Computed values

Formula; Case; Functional; Remark; Result
Si(111), with one H on each top Si atom; etch step H2O2(g) → H2O (near the surface, with no covalent bond to it) + O (on a further Si and a further H), with the surface's Si-H parted (the first reaction of H2O2 near the Si-H end group's bond of (*Si)3SiH), 1.15 nm² cell; HSE06-D3(BJ)//r2SCAN+rVV10; not checked against measurements; "adsorption energy before reaction (negative if bound) -0.17 eV; reaction energy (from the separated reactants to the product) -4.47 eV"
α-cristobalite SiO2(101) terminated by 4.9 non-geminal single silanol groups per nm²; "reaction O-SiH3* + H2O2 → O-SiH2(OOH)* + H2 (co-reactant's ligand exchange; following O-H* + SiH3(NiPr2) → O-SiH3* + HNiPr2; the grafted Si is bonded to one O of the surface), 1.63 nm² cell"; RPBE//r2SCAN+rVV10; not checked against measurements; "adsorption energy before reaction (negative if bound) -0.33 eV; reaction energy (from the separated reactants to the separated products) -0.59 eV; reaction energy (from the separated reactants to the separated products, at the best site found) -0.89 eV; reaction energy (from the separated reactants to the adsorbed products, before desorption) -0.55 eV; desorption energy of the gaseous product -0.04 eV"
β-ZrF4(100) plus one ZrF4 formula unit; ligand transfer F* + SiHCl(CH3)2 → Cl* + SiHF(CH3)2, which hands Cl to the added Zr atom (originally bonded to 6 F), 1.54 nm² cell; ωB97M-V//r2SCAN+rVV10; not checked against measurements; "adsorption energy before reaction (negative if bound) -0.68 eV; reaction energy (from the separated reactants to the separated products) -0.09 eV; reaction energy (from the separated reactants to the adsorbed products, before desorption) -0.92 eV; desorption energy of the gaseous product 0.83 eV"
H-covered (000-1) surface of the 4H polytype of SiC, with bilayer steps; reaction NH2(g) + H* → NH3(g) (abstraction by a radical) at a surface Si atom at a step's edge, 2.62 nm² cell; HSE06-D3(BJ)//r2SCAN+rVV10; not checked against measurements; "adsorption energy before reaction (negative if bound) -0.22 eV; reaction energy (from the separated reactants to the separated products) -0.93 eV; reaction energy (from the separated reactants to the adsorbed products, before desorption) -1.20 eV; desorption energy of the gaseous product 0.27 eV"